Q: What does HSE give for AgAu4Sn (space group F-43m) (remark: without LO-TO splitting)?
A: The maximum zone-center phonon frequency (no LO-TO splitting) is 214 cm^-1.

Q: What does GGA-PBEsol give for SrPdCd4 (space group F-43m) (remark: without LO-TO splitting)?
A: The maximum zone-center phonon frequency (no LO-TO splitting) is 225 cm^-1.

Q: What does SevenNet-l3i5+D3(BJ) (machine-learned potential) give for BiRhI6 (space group C2) (uniaxial strain ∥ [100]: -2.25%) (remark: without LO-TO splitting)?
A: The maximum zone-center phonon frequency (no LO-TO splitting) is 165 cm^-1.

Q: What does HSE give for La3SnO (space group Pm-3m) (+1.6% biaxial strain in the (001) plane) (remark: without LO-TO splitting)?
A: The maximum zone-center phonon frequency (no LO-TO splitting) is 357 cm^-1.

Q: What does r²SCAN give for Ni3S (space group Cmcm) ((001) plane strained biaxially by +1.5%) (remark: without LO-TO splitting)?
A: The maximum zone-center phonon frequency (no LO-TO splitting) is 423 cm^-1.

Q: What does HSE give for NiSi2 (space group Fm-3m) ((001) plane strained biaxially by -1%) (remark: without LO-TO splitting)?
A: The maximum zone-center phonon frequency (no LO-TO splitting) is 347 cm^-1.

Q: What does GGA-PBEsol give for TlGeSbCl6 (space group P312) (remark: without LO-TO splitting)?
A: The maximum zone-center phonon frequency (no LO-TO splitting) is 241 cm^-1.

Q: What does GGA-PBEsol give for ilmenite ZnSnO3 ((0001) plane strained biaxially by -1.5%) (remark: without LO-TO splitting)?
A: The maximum zone-center phonon frequency (no LO-TO splitting) is 624 cm^-1.

Task: estimate the GGA-PBEsol result for ordered ZnS0.75Se0.25 (space group Pmn21) (remark: without LO-TO splitting).
Answer: maximum zone-center phonon frequency (no LO-TO splitting) 330 cm^-1

Q: What does SevenNet-l3i5+D3(BJ) (machine-learned potential) give for AsGaO2S (space group P4mm) (remark: without LO-TO splitting)?
A: The maximum zone-center phonon frequency (no LO-TO splitting) is 558 cm^-1.

Q: What does GGA-PBEsol give for ordered Mg0.6Zn0.2Cd0.2 (space group Imm2) (0.5 GPa) (remark: without LO-TO splitting)?
A: The maximum zone-center phonon frequency (no LO-TO splitting) is 282 cm^-1.

Q: What does PET-OMAD-S (machine-learned potential) give for AlB4P4Sb (space group Imm2) (remark: without LO-TO splitting)?
A: The maximum zone-center phonon frequency (no LO-TO splitting) is 729 cm^-1.